Calculated properties

Crystal & Space group & Theory & Formation energy from the elements [eV per atom] \\
\hline
CsSc$_2$Cl$_7$ (cesium scandium chloride) & No. 11 & r²SCAN+rVV10 & -2.51 \\
Sc$_8$PTe$_4$S$_3$ & No. 166 & r2SCAN meta-GGA & -1.68 \\
Bi$_4$Ta$_3$O$_{14}$ (bismuth tantalum oxide) & No. 15 & r2SCAN meta-GGA & -2.17 \\
Gd$_3$Zn$_{11}$ intermetallic & No. 71 & r2SCAN meta-GGA & -0.35 \\
B$_6$O & No. 63 & r2SCAN meta-GGA & -0.75 \\
Nb4MoRh & P2/m & r2SCAN meta-GGA & -0.22 \\
Hf$_3$Pt$_4$ intermetallic & No. 148 & r2SCAN meta-GGA & -1.17 \\
Sc3FeGa3 & C2/m & r2SCAN meta-GGA & -0.53 \\